Compound, Symmetry, Case, Functional, Remark, Surface energy per unit area [J m⁻²]
Ta2ReOs4GeB2(311) surface, "P4/mbm, #127", -, r2SCAN, -, 2.84
CuMg23Cd7InO32, P1, (100) surface, r2SCAN, -, 1.33
InBF4, Pnma, (100) surface, r²SCAN+rVV10, perhaps lowered by a distortion, 0.20
ordered Mg0.5Cd0.5S(110) surface, "I-42d, #122", -, r2SCAN, -, 0.40
K3Sr2Ca2Bi3F20, Amm2, (113) surface, r2SCAN, -, 0.39
La3AsSe3, R3c, (11-20) surface, r2SCAN, may be polar, 0.92
Mn2Ni2Sn3(103) surface, "Pnma, #62", -, r2SCAN, -, 1.01
Co2ZnGa4Ge, P-1, "(1-11) surface, no spin", r²SCAN+rVV10, -, 1.26
Rh3In5GaTe, Fmm2, (101) surface, r2SCAN, -, 0.90
TaPd12(211) surface, "Im-3, #204", -, r2SCAN, -, 1.73
Mg2TiSnAs4, I-42m, (001) surface, r²SCAN+rVV10, may be polar, 1.55
AlIr2O6(211) surface, "Pbcn, #60", -, r2SCAN, -, 1.66
Bi8Ge3O18, Cc, (100) surface, r2SCAN, -, 0.40
Zr6CN3(10-17) surface, "R3, #146", -, r2SCAN, -, 2.26
HfW7, C2/m, (110) surface, r2SCAN, -, 3.61
La2Pd6Si, R-3m, (0001) surface, r2SCAN, -, 0.99
VMo2Si6(101) surface, "Immm, #71", -, r2SCAN, -, 2.29
barringerite (Fe2P), -, (10-10) facet, r2SCAN, -, 1.84
Ni2B(210) surface, "Cmce, #64", no spin, r2SCAN, -, 2.36
Mn2Sb2O7, Fd-3m, (100) surface, r²SCAN+U, -, 0.92
YAl3Te6(10-11) surface, "P-31c, #163", -, r²SCAN+rVV10, -, 0.44
Ba24Rh(BO3)8P7(01-11) surface, "P-3m1, #164", -, r2SCAN, -, 0.66
Sc3Ga5O12, P21/m, (100) surface, r2SCAN, -, 0.69
Ti9Mo6N14(10-11) surface, "P63/mcm, #193", -, r2SCAN, -, 2.33